Computed values

1. alpha-Al2O3 (space group R-3c), Ge on Al's site next to La on Al's site, charge 0, spin 1/2, about C1 symmetry, nucleus: Al with 6 O at 1.80 to 2.01 Å, 3.03 Å from the atom with the most spin: r2SCAN on HSE06 geometries (remark: this charge is never the stable one; the isotropic part lacks core polarization) isotropic hyperfine parameter a for ²⁷Al -3.97 MHz, ²⁷Al dipolar hyperfine coupling b (A<sub>∥</sub> = a<sub>iso</sub> + 2b) 0.47 MHz
2. wurtzite AlN (space group P63mc), O on N's site next to Zr on Al's site, charge -1, spin 1/2, about Cs symmetry, nucleus: Al with 4 N at 1.85 to 1.89 Å, 3.32 Å from the atom with the most spin, mean of 2 alike: HSE06 (remark: the isotropic part lacks core polarization) isotropic hyperfine parameter a for ²⁷Al 23.6 MHz, ²⁷Al dipolar hyperfine coupling b (A<sub>∥</sub> = a<sub>iso</sub> + 2b) 1.40 MHz